Simulation summary

r2SCAN on HSE06 geometries predicts that the O vacancy (VO) in rutile titanium dioxide in P4_2/mnm (charge +1, spin 1/2, about Cs symmetry, nucleus: Ti with 5 O at 1.75 to 1.98 Å, 2.84 Å from the atom with the most spin) (remark: not checked against measurements; the defect's images may have set the spin's place; its structure isn't quite that of the measured centre) has a ⁴⁷Ti QCC of 49.5 MHz.